Calculated properties

compound & symmetry & case & functional & ⁶⁹Ga quadrupole coupling constant [MHz] & asymmetry parameter η & N↑ − N↓ in the atom's Voronoi cell [electrons] & s-projected spin magnetization within the atom's PAW sphere [electrons] & p-orbital spin population in the atom's PAW sphere [electrons] & integrated d spin density inside the atomic PAW sphere [electrons] \\
\hline
wurtzite gallium mononitride & P6₃mc, no. 186 & complex formed by zinc incorporated on the gallium sublattice and iron incorporated on the gallium sublattice, charge 0, spin 2, about C1 symmetry, nucleus: Ga with 4 N at 1.94 to 1.99 Å, 3.19 Å from the atom with the most spin & hybrid DFT (HSE06) & 13.9 & 0.22 & 0.005 & 0.003 & 0.002 & -0.001 \\